DFT results

At the r2SCAN level, CdBeF₄ (I4₁/amd, tetragonal) shows a V/N of 12 Å3/atom.

According to r2SCAN, MnFe₃SiSe₂Cl₂ (P3m1, trigonal) has a crystal density of 4.36 g/cm3, a decomposition energy (negative if stable) of 108 meV/atom, a cohesive energy E_c of 3.96 eV per atom and a total density of states (TDOS) at E_F of 0.26 per eV per atom.

At the r2SCAN level, LiLa3SnTe3 (P21/m) shows a net magnetic moment μ of 0.0 μB/atom.

At the DD-r2SCANH with spin-orbit coupling level, changchengite (BiIrS) shows an E_g^dir − E_g (DD-r2SCANH) of 0.37 eV.